DFT results

When O interstitial near the amorphous La2O3/amorphous SiO2 interface (a-La2O3 side, 5.3 Å from interface 1, nearest neighbors 3 La and 1 O (q = +2), 4 La (q = -2)) is calculated with HSE06 hybrid DFT (remark: one site in one model; a metastable level; this method missed its lab check), the trap energy ET − EV for the +1/0 transition, with respect to the a-SiO2 valence band is 2.86 eV and the Ec − E(+1/0), amorphous SiO2 is 4.62 eV.